r²SCAN+rVV10 gives the reaction Ga-O + H2O → Ga-OH + H-O of one molecule with one Ga-O bond in a-Ga₂O₃ (saddle-point configuration, one Ga–O bond (1.89 Å) picked for low saddle-point energy, attacked Ga bound to 5 O, leaving O shared by 3 Ga, angles of 103° and 118° with this bond) (remark: a learned potential made the glass) a Ga(attacked)–O(leaving) distance of 3.24 Å, a distance between the attacked Ga and the O of the molecule of 1.88 Å, a r(O_mol···H_transferred) of 1.19 Å and a leaving O–transferred H separation of 1.19 Å.